Q: What does r²SCAN give for Al2ZrSc2 in Cmcm?
A: The ħω_p is 1.67 eV, the root-mean-square Fermi velocity is 2.93 ×10⁵ m/s, the bulk resistivity × electron mean free path is 56.4 ×10⁻¹⁶ Ω m², the lowest Drude plasma frequency is 0.91 eV, the maximum plasma frequency is 2.10 eV and the ρ0λ along the best axis is 40.6 ×10⁻¹⁶ Ω m².

Q: What does r²SCAN give for AlAg in R-3m?
A: The ħω_p is 7.47 eV, the root-mean-square Fermi velocity is 11.5 ×10⁵ m/s, the bulk resistivity × electron mean free path is 10.7 ×10⁻¹⁶ Ω m², the lowest Drude plasma frequency is 7.27 eV, the maximum plasma frequency is 7.56 eV and the ρ0λ along the best axis is 10.5 ×10⁻¹⁶ Ω m².

Q: What does r²SCAN give for HfMgSc2N in P4/mmm?
A: The ħω_p is 3.15 eV, the root-mean-square Fermi velocity is 4.14 ×10⁵ m/s, the bulk resistivity × electron mean free path is 20.6 ×10⁻¹⁶ Ω m², the lowest Drude plasma frequency is 2.95 eV, the maximum plasma frequency is 3.51 eV and the ρ0λ along the best axis is 16.4 ×10⁻¹⁶ Ω m².

Task: estimate the r²SCAN result for Pt2NiMg8 in C2/m.
Answer: ħω_p 5.56 eV, root-mean-square Fermi velocity 7.73 ×10⁵ m/s, bulk resistivity × electron mean free path 13.1 ×10⁻¹⁶ Ω m², lowest Drude plasma frequency 4.84 eV, maximum plasma frequency 6.00 eV and ρ0λ along the best axis 11.3 ×10⁻¹⁶ Ω m²

Q: What does r²SCAN give for Am2FrF8 in C2/m?
A: The ħω_p is 0.29 eV, the root-mean-square Fermi velocity is 0.21 ×10⁵ m/s, the bulk resistivity × electron mean free path is 134 ×10⁻¹⁶ Ω m², the lowest Drude plasma frequency is 0.25 eV, the maximum plasma frequency is 0.34 eV and the ρ0λ along the best axis is 103 ×10⁻¹⁶ Ω m².

Task: estimate the r²SCAN result for ZnCuCa2 in Amm2.
Answer: ħω_p 4.80 eV, root-mean-square Fermi velocity 5.95 ×10⁵ m/s, bulk resistivity × electron mean free path 13.8 ×10⁻¹⁶ Ω m², lowest Drude plasma frequency 3.60 eV, maximum plasma frequency 5.89 eV and ρ0λ along the best axis 9.55 ×10⁻¹⁶ Ω m²

Task: estimate the r²SCAN result for TaLaB4 in P6/mmm.
Answer: ħω_p 4.41 eV, root-mean-square Fermi velocity 7.68 ×10⁵ m/s, bulk resistivity × electron mean free path 20.6 ×10⁻¹⁶ Ω m², lowest Drude plasma frequency 3.41 eV, maximum plasma frequency 4.83 eV and ρ0λ along the best axis 17.7 ×10⁻¹⁶ Ω m²

Task: estimate the r²SCAN result for YCoRhSi2 in I-4m2.
Answer: ħω_p 4.06 eV, root-mean-square Fermi velocity 4.56 ×10⁵ m/s, bulk resistivity × electron mean free path 15.7 ×10⁻¹⁶ Ω m², lowest Drude plasma frequency 3.48 eV, maximum plasma frequency 5.03 eV and ρ0λ along the best axis 11.3 ×10⁻¹⁶ Ω m²